DFT results

Within HSE06 on r²SCAN geometries, a Zn atom (bonded to 4 O at 1.87 to 2.09 Å) (the higher in coupling of 2 such) in amorphous Ga-Zn oxide (Ga:Zn = 1:2) (defect-free, quenched sample 3) (remark: such values missed their lab check; a learned potential made the glass) is found to have an electric quadrupole interaction constant C_Q(⁶⁷Zn) of 24.4 MHz. Within r²SCAN, a Zn atom (bonded to 4 O at 1.91 to 1.98 Å) in amorphous Ga-Zn mixed oxide with a molar Ga-to-Zn ratio of 1:1 (defect-free, quenched sample 8) (remark: such values missed their lab check; a learned potential made the glass) is found to have an electric quadrupole interaction constant C_Q(⁶⁷Zn) of 12.0 MHz and an EFG asymmetry parameter η of 0.82. A Zn atom (bonded to 3 O; to 4 O without the defect; 2.27 Å from the defect) at an O vacancy (charge +2; the missing O was bonded to 4 Zn; nearest metals Zn at 2.3 Å, Zn at 2.4 Å, Zn at 2.6 Å, Zn at 3.3 Å and Zn at 3.4 Å) in amorphous Ga-Zn mixed oxide with a molar Ga-to-Zn ratio of 1:5 was studied in LAK on r²SCAN geometries (remark: such values missed their lab check; a learned potential made the glass), where its electric quadrupole interaction constant C_Q(⁶⁷Zn) equals 55.2 MHz. A Zn atom (bonded to 3 O; to 4 O without the defect; 2.08 Å from the defect) at an O vacancy (charge 0; the missing O was bonded to 1 Ga and 3 Zn; nearest metals Ga at 1.6 Å, Zn at 1.6 Å, Zn at 2.1 Å, Zn at 2.4 Å and Ga at 3.4 Å) in amorphous In-Ga-Zn-O (In:Ga:Zn = 1:3:6) was studied in LAK on r²SCAN geometries (remark: such values missed their lab check; a learned potential made the glass), where its electric quadrupole interaction constant C_Q(⁶⁷Zn) equals 37.8 MHz. Within HSE06 on r²SCAN geometries, a Zn atom (bonded to 4 O at 1.88 to 2.17 Å) (the lower in coupling of 2 such) in amorphous In-Zn oxide (In:Zn = 1:5) (defect-free, quenched sample 4) (remark: such values missed their lab check; a learned potential made the glass) is found to have an electric quadrupole interaction constant C_Q(⁶⁷Zn) of -38.7 MHz.